Crystal & Case & Method & Remark & Result \\
\hline
the reaction Hf(MeCp)2(NH)* → Hf(MeCp)2* + NH* on Hf/N-terminated HfN(100) & - & RPBE//rev-vdW-DF2 & an adsorbate's ring lies on the surface, and has nearly left its metal; the barrier may be far too high, as the path may not begin at the reactant's lowest pose & E_TS − E_IS, with the adsorbed reactant as initial state 1.95 eV \\
reaction Al(CH3CH(CH2)CH3)2(dmap)* → Al(CH3CH(CH2)CH3)(dmap)* + CH3CH(CH2)CH3* on Al/Cu-terminated η2-CuAl(001) (axes b < c < a) & dmap: 1-dimethylamino-2-propoxide & rev-vdW-DF2 & this method missed its lab check & E_TS − E_IS, with the adsorbed reactant as initial state 0.25 eV; E_TS − E(gas-phase reactant) -2.04 eV \\
the reaction Rh(MeCp)(chd)* → Rh(MeCp)* + chd* on Rh(111) precovered with 7.6 O per nm² & 1.57 nm² cell, chd: 1,3-cyclohexadiene & RPBE//rev-vdW-DF2 & includes a transfer of charge that depends on the cell, and is probably overstated; the layer has a lower arrangement that the search missed; the search may have missed a lower arrangement of the layer; DFT didn't follow the whole path & E_TS − E_IS, with the adsorbed reactant as initial state 1.35 eV \\
the reaction RuF5* → RuF4* + F* on Ru(0001) precovered with 13.8 Al per nm² & 1.02 nm² cell & rev-vdW-DF2 & this method missed its lab check on clean surfaces' barriers; an adsorbed state may be short-lived; it may split as it lands; further bonds break past the saddle & E_TS − E_IS, with the adsorbed reactant as initial state 0.04 eV \\
F loss from SiF2N(CH3)2* to give SiFN(CH3)2* and F* on the Si-terminated (210) facet of HfSi (axis convention b < c < a) & - & RPBE//rev-vdW-DF2 & - & E_TS − E_IS, with the adsorbed reactant as initial state 0.26 eV \\
Ti(cyclo[CCHCHCHCH])* → Ti* + cyclo[CCHCHCHCH]* on Si/Ti-terminated Ti5Si3(0001) & - & r2SCAN+rVV10//rev-vdW-DF2 & the same calculation in rev-vdW-DF2 missed its lab check; run without spin, with rev-vdW-DF2's change with spin added; the program warned about an electronic state; the saddle has no imaginary mode on a rigid slab & E_TS − E_IS, with the adsorbed reactant as initial state 0.90 eV \\
dissociation of adsorbed TiCl4 into TiCl3* and Cl* on Al-terminated Al3Ti(110) bearing 3.6 CH3CH(CH2)CH3 per nm² & slab area 1.4 × 10⁻¹⁴ cm² per cell & r2SCAN+rVV10//rev-vdW-DF2 & the same calculation in rev-vdW-DF2 missed its lab check on clean surfaces' barriers; the layer rearranges into a higher form than its reference, and a lower one may exist; getting through the layer probably has a higher barrier & E_TS − E_IS, with the adsorbed reactant as initial state 0.70 eV; E_TS − E(gas-phase reactant) 0.11 eV \\
dissociation of adsorbed C2H4 into 2 adsorbed CH2 on the Al-terminated NiAl(100) surface & - & rev-vdW-DF2 & this method missed its lab check & E_TS − E_IS, with the adsorbed reactant as initial state 1.61 eV; E_TS − E(gas-phase reactant) -0.19 eV \\
EtCp–SiH2 bond scission in adsorbed cyclo[C(CH2CH3)(SiH2)CHCHCHCH] on Co/Si-terminated CoSi2(110) (both fragments adsorbed) & - & rev-vdW-DF2 & this method missed its lab check & E_TS − E_IS, with the adsorbed reactant as initial state 0.73 eV \\
CH3N(CH2)CH3(ads) → CH3N(CH)CH3(ads) + H(ads) on Al-terminated D023-ZrAl3(110) & - & rev-vdW-DF2 & this method missed its lab check & E_TS − E_IS, with the adsorbed reactant as initial state 1.35 eV \\
bond scission of adsorbed SiF3 that gives SiF2* and F* on iridium (100) & - & rev-vdW-DF2 & this method missed its lab check & E_TS − E_IS, with the adsorbed reactant as initial state 1.23 eV \\
the reaction SiCl3OH* → SiCl3* + OH* on Mo/Si-terminated tetragonal MoSi2(110) & - & rev-vdW-DF2 & this method missed its lab check & E_TS − E_IS, with the adsorbed reactant as initial state 0.97 eV; E_TS − E(gas-phase reactant) -0.77 eV \\